First-principles data

| Crystal | Space group | System | Functional | Remark | Substitution energy [eV] |
|---|---|---|---|---|---|
| CuIn2AsS2 | I-4m2 | Cl substituting for S, 1 in 10 | DFT-r2SCAN | - | 0.50 |
| Sc2S3 | Fddd, No. 70 | Ni atom occupying a Sc lattice site (site 2 of 2), site fraction 1/16 | r2SCAN+rVV10 | - | 6.00 |
| In3Ga4P3As4 | Cm | Se substituting for P (site 2 of 3), 1 in 9 | SG4 | doubtful | -0.04 |
| AlRh3Ca2 | R-3m, No. 166 | In atom occupying an Al lattice site, site fraction 1/4 | MACE-MPA-0 (machine-learned potential) | - | 0.89 |
| InCoSc3 | P63/mmc, No. 194 | Fe atom occupying a Co lattice site, site fraction 1/6 | PET-OMat-S (machine-learned potential) | - | 0.51 |
| MgB4 | Pnma, No. 62 | Sc atom occupying a Mg lattice site, site fraction 1/8 | optB86b-vdW | doubtful: it includes the strain energy of another functional's geometry | -0.75 |
| Ni7W | P-6m2, No. 187 | Pd atom occupying a Ni lattice site (site 3 of 3), site fraction 1/21 | DFT-r2SCAN | doubtful: a missing or small moment may come from starting with too little spin, or none | 0.24 |
| Ba3Cr2S6 | R-3c | As substituting for S, 1 in 24 | r2SCAN+rVV10 | not the ground state | 2.49 |
| In8PAs6Sb | Fmm2, No. 42 | Al atom occupying an In lattice site (next to 2 As, 1 P and 1 Sb), site fraction 1/16 | PET-OMAD-S (machine-learned potential) | - | -0.39 |
| Al8C3N4 | R-3m, No. 166 | Cu atom occupying an Al lattice site (next to 1 C and 3 N), site fraction 1/24 | r2SCAN+rVV10 | doubtful: it includes the strain energy of another functional's geometry | 4.94 |
| Nb2ZnAl3 | P63/mmc | Ni substituting for Zn, 1 in 6 | DFT-PBEsol | - | -1.47 |
| Ir3Nb | Pm-3m, No. 221 | Al atom occupying a Nb lattice site, site fraction 1/8 | DFT-HSE06 | doubtful | 0.67 |